[rev-vdW-DF2] elementary step CH2OH* → HCHO* + H* at the Co/Si-terminated (110) surface of CoSi2 (remark: not checked against measurements): ΔE_rxn (species adsorbed separately) = -0.67 eV